First-principles data

r²SCAN+rVV10 with HSE06 band edges run on Ir(100) (Fm3̄m) on a SrZrO₃(010) (Pnma) substrate (remark: this method failed a lab check: a barrier's change between two metals on one substrate) finished: electron barrier height = 2.44 eV, hole barrier height = 2.87 eV
r²SCAN+rVV10 run on film of AlPO₄(0001) (P3₁21) on SiO₂(101) (P4₁2₁2) finished: minimum interfacial distance = 1.66 Å, interfacial dipole energy = -1.27 eV
r2SCAN run on Hf4Ir2In5 (P2/m) finished: bulk modulus B = 103 GPa
r²SCAN+rVV10 run on Fm-3m Ca(100) on Fd-3m LaMg2(100) finished: work of separation per unit area = 1.22 J/m², minimum interfacial distance = 3.10 Å, work function of Ca minus that of LaMg₂ = -0.473 eV
r²SCAN+rVV10 run on film of NdSb(100) (Fm3̄m) on ZnO(101̄0) (P6₃mc) (remark: this method failed a lab check: work of separation) finished: work of separation per unit area = 1.12 J/m²
r²SCANh run on Na₂FeAlO₄ (P4₁, #76) finished: highest magnetic moment on any atom = 3.71 μ_B, magnetization = 0.00 T, ferromagnetic stabilization energy relative to the lowest competing magnetic order = -175 meV per magnetic atom
r²SCAN+rVV10 run on P63/mmc Ti(0001) on P42/nmc ZrO2(001) finished: minimum interfacial distance = 1.99 Å, interfacial dipole energy = 0.746 eV
r²SCAN+rVV10 run on film of TiTe₂(0001) (P3̄m1) on BaMg₂Sb₂(0001) (P3̄m1) (remark: this method failed a lab check: work of separation) finished: work of separation per unit area = 0.446 J/m²
r²SCAN+rVV10 with HSE06 band edges run on HfO₂(010) (Pbca)/AlN(112̄0) (P6₃mc) finished: E_v(HfO₂) - E_v(AlN) = -0.970 eV, E_c(HfO₂) - E_c(AlN) = -0.605 eV
r2SCAN run on a-Ga₀.₈Zr₀.₂O₁.₆ on a GaN substrate (remark: a learned potential made the glass) finished: insulator density = 4.92 g/cm^3, optical permittivity of the dielectric = 3.56
r²SCAN+rVV10 run on Pnma MgB4(101) on F-43m SiC(110) finished: work of separation per unit area = 2.68 J/m², minimum interfacial distance = 1.63 Å, interfacial dipole energy = -1.91 eV
HSE06 with spin-orbit coupling where it matters, at 300 K run on BiMgZnInO₆ (R3, #146), carriers: electrons finished: electron density-of-states effective mass (HSE06) = 0.28 mₑ
r²SCAN+rVV10 run on Fm-3m PbTe(100) on I4/mmm Rb2CaH4(001), fit 2 finished: work of separation per unit area = 0.296 J/m², minimum interfacial distance = 2.16 Å, interfacial dipole energy = 1.47 eV
r²SCAN+rVV10 run on film of Re(0001) (P6₃/mmc) on MoO₂(101) (P4₂/mnm) finished: work of separation per unit area = 3.63 J/m², minimum interfacial distance = 2.02 Å
r²SCAN+rVV10 run on ordered HgIn₀.₂₅Ga₁.₇₅O₄ (C2/m, #12) finished: enthalpy of formation = -1.60 eV/atom
r²SCAN+rVV10 with HSE06 band edges run on HfSi(110) (Pnma) on an AlGaN₂(010) (Pmc2₁) [wurtzite (10-10)] substrate, fit 2 (remark: this method failed a lab check: a barrier's change between two metals on one substrate) finished: electron barrier height = 1.87 eV, hole barrier height = 2.51 eV